crystal & space group & method & states at the Fermi level [per eV per atom] \\
\hline
Pu2Rb2Br7 & Cmmm, no. 65 & r²SCAN+U & 0.80 \\